Simulation summary

Formula & Space group & Theory & ΔE$_{f}$ [eV per atom] \\
\hline
SrIrPtAl$_{2}$ & P4/nmm & DFT-r2SCAN & -0.95 \\